Calculated properties

Bi4SeTe5, two-dimensional (2D) nanosheet, uniaxially strained in-plane by +1.2%, normal to a shortest lattice vector by PBEsol → transverse strain in the plane -0.286 %
AlBNAs [P-6m2], +0.5% biaxial strain in the (0001) plane by PBE+D3(BJ) → volume 15.3 Å³ per atom